| crystal | symmetry | case | functional | result |
|---|---|---|---|---|
| monoclinic RhSi₃P₃ | P2₁ | - | r²SCAN + spin-orbit coupling | Seebeck coefficient α at 600 K without doping -149 uV/K |
| orthorhombic TaCoP | Pnma | - | r²SCAN + spin-orbit coupling | magnetocrystalline anisotropy K 0.80 MJ/m³; magnetic anisotropy energy (MAE) 0.19 meV per magnetic atom; anisotropy field Ba 8.7 T; κ (magnetic hardness) 4.32; theoretical maximum energy product 11 kJ/m³ |
| Zr2WO4(PO4)2 | Pbcn | Zr on W's site, in the growth that favours it most | r²SCAN with HSE06 band edges | formation energy at the VBM for charge state +1 3.23 eV; formation energy at the VBM for charge state -1 6.47 eV; formation energy at the VBM for charge state -2 8.53 eV |
| cubic Mg₃TiIr₂ | Fd3̄m | - | r2SCAN | principal component of the electric field gradient at the iridium site -7.77 ×10²¹ V/m²; EFG asymmetry parameter η at the Ir site 0.00; Ir quadrupolar coupling constant CQ (absolute value) 153 MHz; highest nuclear quadrupole resonance frequency of iridium 76.6 MHz |